Computed values

We ran ωB97M-V//r²SCAN+rVV10 on SnCl4 on Si(100)-(2×1) bearing an OH–H pair on every dimer in the same-side (non-alternating) arrangement along the row (coverage 0.85 per nm², reacted: split into SnCl3 (on Si) and Cl (on Si), 1 Sn-Cl bond opened) (remark: not checked against measurements; other products may be lower) and found that its reactive adsorption energy from the gas (negative if exothermic) is -1.60 eV.